NiPdGe2 (Pmn21, No. 31)
functional: hybrid DFT (HSE06)
remark: doubtful: it includes the strain energy of another functional's geometry
ΔE_mix vs. Pnma NiGe and Pnma PdGe: 42.87 meV atom⁻¹